Within r2SCAN, Rh2Si4Zr3 (No. 12) is found to have a states at the Fermi level of 0.38 per eV per atom.
HfInIrRu (No. 216) was studied in r2SCAN, where its states at the Fermi level equals 0.084 per eV per atom.